DFT results

Ca₂WTeO₈ [I-4] / GGA-PBEsol / electron effective mass: 1.12 electron masses
ordered ScIn₀.₅Ga₀.₅O₃ [P-3m1], +1.5% uniaxial strain along [11-20] / GGA-PBE / electron effective mass: 0.29 electron masses
Sc₃In₃GaN₇ [R3m], +2.25% biaxial strain in the (0001) plane, other dimensions held / GGA-PBEsol / electron effective mass: 0.29 electron masses
51R-SiC [R3m], +1.5% uniaxial strain along [0001], other dimensions held / GGA-PBEsol / electron effective mass: 0.49 electron masses; vs lab value: unstrained SiC (α, wurtzite, P63mc): electron mass 0.6 m_e
SnGeO4 [I41md], -1.5% biaxial strain in the (001) plane / GGA-PBEsol / electron effective mass: 0.20 electron masses
BaAl₂HfO₆ [P4/mmm] / GGA-PBEsol / electron effective mass: 0.52 electron masses
Ge3Si13 [Cm] / GFN1-xTB (tight binding) (remark: doubtful) / electron effective mass: 0.39 electron masses
ordered LiTa₀.₅Nb₀.₅O₃ [R-3], +2.4% biaxial strain in the (0001) plane, other dimensions held / GGA-PBEsol / electron effective mass: 0.58 electron masses
ordered Y₂Ga₀.₅Al₀.₅As₃ [P3m1] / r²SCAN / electron effective mass: 0.12 electron masses
SiO₂ [Cc], -4.5% uniaxial strain along [100] / r²SCAN / electron effective mass: 0.55 electron masses; vs lab value: SiO2 (amorphous): electron mass 0.5 m_e (film, tunnelling effective mass, thermally grown thin oxide, Fowler-Nordheim tunnelling)
CaPbTi₂O₆ [P4/mmm] / rSCAN / electron effective mass: 0.66 electron masses
SrSnBr₄ [P4/nmm], at 4 GPa / optB88-vdW / electron effective mass: 0.45 electron masses
ordered Sn₀.₂Si₀.₈C [P3m1], +4.5% uniaxial strain along [11-20], other dimensions held / GFN1-xTB (tight binding) / electron effective mass: 0.74 electron masses
Ti₂SiO₆ [C2], -3% uniaxial strain along [001] / GGA-PBE (remark: doubtful) / electron effective mass: 1.80 electron masses
t-HfO₂, +1.5% biaxial strain in the (001) plane / GGA-PBE / electron effective mass: 0.79 electron masses
Li₄YTaO₆ [C2], +2.4% uniaxial strain along [100] / GGA-PBEsol / electron effective mass: 0.83 electron masses